Simulation summary

compound	system	theory	result
antipolar orthorhombic (Pbca) HfO2 doped with 6.25 cat.% Sc, charge-compensated by oxygen vacancies on 1.56% of the O sites	polar-phase (001) in-plane lattice, ε_∥ = +1%, this phase in its lowest-energy epitaxial orientation, single quasirandom Hf30Sc2O63 supercell	r2SCAN+rVV10	effective coordination number around Sc 6.3; average bond length l_av of Sc 2.146 Å; effective coordination number around Hf 6.8; average bond length l_av of Hf 2.135 Å; effective coordination number around O 3.4; average bond length l_av of O 2.134 Å
antipolar Pbca-Hf0.5Zr0.5O2 with 6.25% of the host cations replaced by scandium and 3.12% by tungsten	σ = 0, single SQS configuration, Zr15Hf14Sc2WO64	r2SCAN+rVV10	effective coordination number around Sc 6.8; average bond length l_av of Sc 2.165 Å; effective coordination number around Hf 6.8; average bond length l_av of Hf 2.133 Å; effective coordination number around Zr 6.8; average bond length l_av of Zr 2.145 Å